First-principles data

| Crystal | Space group | System | Method | Remark | Total magnetic moment per atom [μB per atom] | lab value |
|---|---|---|---|---|---|---|
| B27 iron monoboride | - | -1.5% (001) biaxial strain | DFT (PBE) | - | 0.58 | unstrained FeB (FeB type, Pnma): saturation moment per atom = 0.56 μB (bulk magnetic measurements) |
| SrFeInF7 | C2/c | - | PBE+U | - | 0.40 | - |
| CrPtAs | P-62m, hexagonal | - | DFT (PBE) | - | 1.06 | - |
| Fe3CoPdNi | P4mm, tetragonal | - | DFT-LDA | - | 1.76 | - |
| Co3Fe2Ni5 | P4/mmm | - | DFT (PBE) | - | 1.44 | - |
| Co2NiCu | P-6m2 | - | r2SCAN meta-GGA | - | 1.08 | - |
| LiNiHf2F11 | C2/m, monoclinic | - | r2SCAN meta-GGA | - | 0.13 | - |
| SmNiFeSn2 | I-4m2, tetragonal | P = 4 GPa | DFT (PBEsol) | - | 1.58 | - |
| IrNi2Cu | I4/mmm | - | SCAN | - | 0.41 | - |
| MgMnCo2Ag2 | P21/m | -1.5% uniaxial strain along [001] | DFT (PBEsol) | - | 0.85 | - |
| FePt2Ni9 | P4/mmm, tetragonal | - | DFT (PBE) | - | 0.77 | - |
| SrMnO3 | C2221 | +1.5% biaxial strain in the (001) plane | DFT (PBEsol) | not the ground state | 0.60 | - |